First-principles data

Within r2SCAN, an O atom (bonded to 1 In and 2 Ga at 1.84 to 2.32 Å) in melt-quenched amorphous InGaZnO₄ (quench rate 3 K/ps) (defect-free, quenched sample 8) (remark: such values missed their lab check; a learned potential made the glass) is found to have a ¹⁷O quadrupolar coupling constant C_Q of 4.02 MHz and an asymmetry parameter of the nuclear quadrupole interaction of 0.48.